First-principles data

At the SCAN+rVV10 level, substitutional Re on the In site (ReIn) (site 1 of 2) in epsilon-InSe (#187) (6.25% Re) (remark: doubtful: the moment doesn't fit the electron count, so bands are partly filled on this k-mesh) shows a total spin moment per cell of 1.778 μ_B and a maximum site-projected spin moment of 1.206 μ_B.

According to AK13, a substitutional Co atom (CoC) (site 1 of 2) in graphite (C) (#194) (2.08% Co) (remark: doubtful: the moment doesn't fit the electron count, so bands are partly filled on this k-mesh) has a total spin moment per cell of 0.778 μ_B and a maximum site-projected spin moment of 0.157 μ_B.

According to MS-PBEl, the neutral Pb vacancy (VPb) (next to 1 As and 5 I) in triclinic Pb4AsI5 (#2) (30-atom cell) (remark: doubtful: the moment doesn't fit the electron count, so bands are partly filled on this k-mesh) has a total spin moment per cell of 0.501 μ_B and a maximum site-projected spin moment of 0.120 μ_B.

According to r²SCAN, the neutral Cl vacancy (VCl) (next to 1 Cs, 3 K and 2 Rb) in monoclinic ordered Cs0.25Rb0.25K0.5Cl (#10) (32-atom cell) has a total spin moment per cell of 1 μ_B and a maximum site-projected spin moment of 0.028 μ_B.

At the PBEsol+U level, substitutional Ni on the Li site (NiLi) in monoclinic Li2CuO2 (#12) (1 in 12) (remark: doubtful: the moment doesn't fit the electron count, so bands are partly filled on this k-mesh) shows a total spin moment per cell of 5.789 μ_B and a maximum site-projected spin moment of 1.549 μ_B.

According to r²SCAN, substitutional Ca on the Zr site (CaZr) in tetragonal BaZrO3 (#140) (1 in 8) has a total spin moment per cell of 1.996 μ_B and a maximum site-projected spin moment of 0.214 μ_B.

According to r²SCAN, substitutional Mo on the In site (MoIn) (site 1 of 3) in rhombohedral In7Te10 (#155) (1 in 14) (remark: doubtful: a missing or small moment may come from starting with too little spin, or none) has a total spin moment per cell of 1 μ_B and a maximum site-projected spin moment of 0.931 μ_B.

According to r²SCAN, substitutional Zr on the Sc site (ZrSc) in orthorhombic Sc2InF7 (#65) (1 in 8) has a total spin moment per cell of 1 μ_B and a maximum site-projected spin moment of 0.402 μ_B.

According to GGA-PBEsol, substitutional N on the O site (NO) (site 1 of 4) in orthorhombic K2ZnSi2O6 (#20) (1 in 24) has a total spin moment per cell of 1 μ_B and a maximum site-projected spin moment of 0.484 μ_B.

According to HSE12, the neutral H vacancy (VH) (10-fold site) in a sheet of LuH2Br (32-atom cell) (remark: doubtful) has a total spin moment per cell of 0.500 μ_B and a maximum site-projected spin moment of 0.023 μ_B.

At the LDA level, substitutional P on the S site (PS) (site 1 of 3) in orthorhombic Ag2BiAlS4 (#31) (6.25% P) (remark: doubtful) shows a total spin moment per cell of 0.000 μ_B and a maximum site-projected spin moment of 0.000 μ_B.

At the GGA-PBEsol level, substitutional P on the Ti site (PTi) in Ruddlesden–Popper Sr3Ti2O7 (#139) (1 in 8) (remark: doubtful: the cell isn't fully relaxed) shows a total spin moment per cell of 0.495 μ_B and a maximum site-projected spin moment of 0.071 μ_B.